Computed values

According to HSE06 ΔSCF on r2SCAN+rVV10 geometries, a surface Zr atom (bonded to 6 O, and to Se of the adsorbate; 0.8 Å below the adsorbate-free surface's top heavy atom; one of 2 alike) beside reacted H2Se (split into HSe (on Zr) and H (on O)) on bare m-ZrO2(-111) surface (adsorption density 0.75 nm⁻²) (remark: its lab check passed, but had no case like this; other products may be lower; less sure for a transition metal in a compound) has a Zr 3d5/2 CLS relative to the substrate component of -0.26 eV. According to ωB97M-V//r2SCAN+rVV10, the reaction Zr* + 4 F* + NMe3(g) → ZrF4(NMe3)(g) at the added Zr atom (originally bonded to 6 F) on β-ZrF4(100) bearing one additional ZrF4 unit (1.54 nm² supercell) (remark: not checked against measurements) has an overall energy of reaction per atom etched of 0.82 eV.